1. V4Ir2CN (P-3m1): DFT-r2SCAN shear modulus 165 GPa, Young's modulus 418 GPa, Poisson ratio 0.27, density 11.3 g/cm³, hydrostatic bulk modulus 298 GPa, universal anisotropy index 0.10
2. CaCo2CP (Cmcm): DFT-r2SCAN shear modulus 95.2 GPa, Young's modulus 238 GPa, Poisson ratio 0.25, density 5.35 g/cm³, hydrostatic bulk modulus 157 GPa, universal anisotropy index 0.25
3. CoCuSb2 (P-3m1): DFT-r2SCAN shear modulus 44.2 GPa, Young's modulus 116 GPa, Poisson ratio 0.32, density 8.52 g/cm³, hydrostatic bulk modulus 105 GPa, universal anisotropy index 0.16
4. NiRh2Pt6 (C2/m): DFT-r2SCAN shear modulus 94.6 GPa, Young's modulus 252 GPa, Poisson ratio 0.33, density 18.2 g/cm³, hydrostatic bulk modulus 248 GPa, universal anisotropy index 0.33
5. BaPtZn3 (Pm-3m): DFT-r2SCAN shear modulus 29.0 GPa, Young's modulus 76.7 GPa, Poisson ratio 0.32, density 7.52 g/cm³, hydrostatic bulk modulus 71.4 GPa, universal anisotropy index 8.7
6. CaIrGe (P4/nmm): DFT-r2SCAN shear modulus 51.4 GPa, Young's modulus 127 GPa, Poisson ratio 0.24, density 8.34 g/cm³, hydrostatic bulk modulus 75.9 GPa, universal anisotropy index 0.95
7. ordered RhIn0.2Al0.8 (P4/mmm): DFT-r2SCAN shear modulus 103 GPa, Young's modulus 264 GPa, Poisson ratio 0.28, density 8.82 g/cm³, hydrostatic bulk modulus 201 GPa, universal anisotropy index 0.10
8. MnNiZn (Imm2): DFT-r2SCAN shear modulus 54.6 GPa, Young's modulus 144 GPa, Poisson ratio 0.32, density 7.82 g/cm³, hydrostatic bulk modulus 132 GPa, universal anisotropy index 5.4
9. Sr4N2IBr (R-3m): r2SCAN+rVV10 shear modulus 31.1 GPa, Young's modulus 77.4 GPa, Poisson ratio 0.24, density 4.79 g/cm³, hydrostatic bulk modulus 50.4 GPa, universal anisotropy index 0.24
10. DyTi2Ga4 (I4/mmm): DFT-r2SCAN shear modulus 62.0 GPa, Young's modulus 155 GPa, Poisson ratio 0.25, density 7.24 g/cm³, hydrostatic bulk modulus 102 GPa, universal anisotropy index 0.44
11. LiSrSb (Pnma): r2SCAN+rVV10 shear modulus 29.3 GPa, Young's modulus 69.7 GPa, Poisson ratio 0.19, density 4.41 g/cm³, hydrostatic bulk modulus 36.8 GPa, universal anisotropy index 0.28
12. Rb3AuTe2 (R-3c): r2SCAN+rVV10 shear modulus 4.2 GPa, Young's modulus 11.5 GPa, Poisson ratio 0.37, density 4.36 g/cm³, hydrostatic bulk modulus 14.9 GPa, universal anisotropy index 0.71
13. BaGaAlTe4 (P4/nbm): r2SCAN+rVV10 shear modulus 15.5 GPa, Young's modulus 38.8 GPa, Poisson ratio 0.25, density 5.08 g/cm³, hydrostatic bulk modulus 25.7 GPa, universal anisotropy index 0.22
14. AcZrAsO2 (Cmcm): DFT-r2SCAN shear modulus 68.4 GPa, Young's modulus 173 GPa, Poisson ratio 0.26, density 7.70 g/cm³, hydrostatic bulk modulus 121 GPa, universal anisotropy index 0.25
15. La2Co2SnGeC (Cm): DFT-r2SCAN shear modulus 30.9 GPa, Young's modulus 82.7 GPa, Poisson ratio 0.34, density 7.26 g/cm³, hydrostatic bulk modulus 79.7 GPa, universal anisotropy index 2.9
16. Ti2CoPt2CuAl2 (P-4m2): DFT-r2SCAN shear modulus 65.7 GPa, Young's modulus 176 GPa, Poisson ratio 0.34, density 9.73 g/cm³, hydrostatic bulk modulus 184 GPa, universal anisotropy index 2.6
17. SrMgPd (Pnma): DFT-r2SCAN shear modulus 20.7 GPa, Young's modulus 53.8 GPa, Poisson ratio 0.30, density 4.84 g/cm³, hydrostatic bulk modulus 44.4 GPa, universal anisotropy index 0.68
18. Cu2CoTi3S8 (R-3m): DFT-r2SCAN shear modulus 38.6 GPa, Young's modulus 103 GPa, Poisson ratio 0.33, density 4.03 g/cm³, hydrostatic bulk modulus 100 GPa, universal anisotropy index 0.22
19. CsAgSnF6 (P312): DFT-r2SCAN shear modulus 5.1 GPa, Young's modulus 14.2 GPa, Poisson ratio 0.39, density 4.04 g/cm³, hydrostatic bulk modulus 20.0 GPa, universal anisotropy index 5.6
20. C14H21NO (P2_1): r2SCAN+rVV10 shear modulus 5.3 GPa, Young's modulus 13.8 GPa, Poisson ratio 0.31, density 1.27 g/cm³, hydrostatic bulk modulus 11.8 GPa, universal anisotropy index 3.0
21. NbS (P-6m2): DFT-r2SCAN shear modulus 106 GPa, Young's modulus 267 GPa, Poisson ratio 0.26, density 6.64 g/cm³, hydrostatic bulk modulus 188 GPa, universal anisotropy index 0.10
22. Mn2C (Pbcn): DFT-r2SCAN shear modulus 92.3 GPa, Young's modulus 231 GPa, Poisson ratio 0.25, density 6.43 g/cm³, hydrostatic bulk modulus 155 GPa, universal anisotropy index 0.08
23. ErZnTl (P63/mmc): DFT-r2SCAN shear modulus 46.2 GPa, Young's modulus 115 GPa, Poisson ratio 0.24, density 10.9 g/cm³, hydrostatic bulk modulus 71.4 GPa, universal anisotropy index 0.25
24. NiPt2Zn4 (R-3m): DFT-r2SCAN shear modulus 24.6 GPa, Young's modulus 69.8 GPa, Poisson ratio 0.42, density 11.5 g/cm³, hydrostatic bulk modulus 148 GPa, universal anisotropy index 1.8